First-principles data

Ta2Nb2Ru5Co (Cm) by HSE (remark: doubtful: it includes the strain energy of another functional's geometry) → energy of mixing from Nb4Ru5Co and Ta4Ru5Co in the C2/m structure 0.163 meV/atom